Calculated properties

Within HSE06, P incorporated on the As sublattice in AlCa₂GeAs in P-1 (1 in 6) is found to have a theoretical widest gap near the Fermi level of 0.369 eV and a theoretical gap between filled and empty levels of 0.369 eV.

Within HSE06, a neutral P vacancy (site 2 of 2) in Al4NP2As in Cm (32-atom cell) is found to have a theoretical widest gap near the Fermi level of 0.527 eV, a theoretical gap between filled and empty levels of 0.254 eV, a net spin moment of the cell of 1 μB and a largest spin moment on one atom of 0.121 μB.

Within HSE06, Cl incorporated on the Se sublattice in potassium silver vanadium selenide (K₂AgVSe₄) in Fddd (1 in 16) is found to have a theoretical widest gap near the Fermi level of 1.904 eV, a theoretical gap between filled and empty levels of 1.904 eV, a net spin moment of the cell of 1 μB and a largest spin moment on one atom of 1.077 μB.

A 2D form of scandium oxybromide was studied in HSEsol, where its theoretical widest gap near the Fermi level equals 4.699 eV and its theoretical gap between filled and empty levels equals 4.699 eV.

Within DD-r²SCANH, ZnCd₅S₅Se in R3 is found to have a theoretical widest gap near the Fermi level of 2.490 eV and a theoretical gap between filled and empty levels of 2.490 eV.

Neutral Ag on the As site (site 1 of 2) in barium silver arsenide (Ba₈AgAs₅) in I-4 (28-atom cell) was studied in HSE06 (remark: doubtful: the moment doesn't fit the electron count, so bands are partly filled on this k-mesh), where its theoretical widest gap near the Fermi level equals 1.020 eV, its theoretical gap between filled and empty levels equals 0.000 eV, its net spin moment of the cell equals 1 μB and its largest spin moment on one atom equals 0.096 μB.

Within HISS, a neutral vacancy on the Se sublattice (site 4 of 5) in ordered GaSe₀.₆₂₅S₀.₃₇₅ in P3m1 (48-atom cell) is found to have a theoretical widest gap near the Fermi level of 1.302 eV and a theoretical gap between filled and empty levels of 1.302 eV.

Within PBEsol, a neutral vacancy on the Sn sublattice (3-fold site) in lead tin zinc sulfide (PbSn₂ZnS₄) in Cm (32-atom cell) (remark: doubtful) is found to have a theoretical widest gap near the Fermi level of 0.770 eV.

Au substituting for Cu in Cu2CdGeTe4 in I-42m (1 in 8) was studied in PBE0 (remark: doubtful), where its theoretical widest gap near the Fermi level equals 1.099 eV.

Ag substituting for Ge in ZrGeO4 in I41/a (1 in 4) was studied in LDA, where its theoretical widest gap near the Fermi level equals 2.617 eV and its theoretical gap between filled and empty levels equals 0.198 eV.

O incorporated on the N sublattice in orthorhombic potassium cyanide in Pmmn (1 in 8) was studied in r²SCAN+D4, where its theoretical widest gap near the Fermi level equals 4.200 eV and its theoretical gap between filled and empty levels equals 0.839 eV.

Cd incorporated on the Zn sublattice in zinc gallate spinel (1 in 8) was studied in AK13, where its theoretical widest gap near the Fermi level equals 3.659 eV and its theoretical gap between filled and empty levels equals 3.659 eV.